r2SCAN meta-GGA predicts that the Be8Cd7P32Sn16Zn (110) surface (P-4, No. 81) has a γ_surf of 0.82 J m⁻².

r2SCAN meta-GGA gives the (111) surface of LiRh2As (Fm-3m) a γ_surf of 1.09 J m⁻².

r2SCAN meta-GGA gives the Ir3LiTi2 (01-12) surface (P-3m1, No. 164) a γ_surf of 2.54 J m⁻².

r2SCAN meta-GGA gives the (013) surface of TiW3 (Immm) a γ_surf of 3.45 J m⁻².

r²SCAN+rVV10 gives the (30-2) surface of Sc2Ti3Si4 (P21/c) a γ_surf of 2.16 J m⁻².

r2SCAN meta-GGA gives the O10P3Pb2 (021) surface (Cm, No. 8) a γ_surf of 0.42 J m⁻².

r2SCAN meta-GGA predicts that the (10-10) surface of Hf2AlC MAX phase (P63/mmc) has a γ_surf of 1.98 J m⁻².

r²SCAN+rVV10 gives the (130) surface of Y6GaS4 (Cmcm) (another cut) a γ_surf of 1.21 J m⁻².

r2SCAN meta-GGA predicts that the AlFe5Mn2 (02-21) surface (R-3m, No. 166) (remark: perhaps lowered by a distortion) has a γ_surf of 2.16 J m⁻².

r2SCAN meta-GGA gives the HfMo2Nb6 (310) surface (C2/m, No. 12) a γ_surf of 2.31 J m⁻².

r2SCAN meta-GGA gives the Al2CoMn (103) surface (P4/mmm, No. 123) a γ_surf of 1.99 J m⁻².

r2SCAN meta-GGA gives the AlC2Cr2Ti (10-14) surface (P63/mmc, No. 194) a γ_surf of 2.48 J m⁻².

r²SCAN+rVV10 gives the CuSbTe2 (015) surface (Pnma, No. 62) a γ_surf of 0.37 J m⁻².

r2SCAN meta-GGA predicts that the HfOZr4 (21-1) surface (C2/c, No. 15) has a γ_surf of 1.98 J m⁻².

r2SCAN meta-GGA predicts that the CaGeO3 perovskite (100) surface (Pnma, No. 62) has a γ_surf of 1.33 J m⁻².

r2SCAN meta-GGA gives the Cu16Se32Si8Sr7V (1-11) surface (P1, No. 1) (remark: may be polar) a γ_surf of 0.31 J m⁻².